First-principles data

compound, space group, case, theory, calculated gap at face [eV]
PdHfF6, R-3, "(01-12) slab, F termination above 2 F", r2SCAN, 1.70
CrF3, R-3c, "(01-12) slab, a half layer of F termination above F and Cr", r²SCAN+U, 1.82
Mg2CoH5, P4/nmm, "(100) slab, 2 H termination above Mg2CoH", r2SCAN, 0.39
BeCdGe2As4, I-4, "(100) slab, a half layer of As termination above As", r2SCAN, 0.64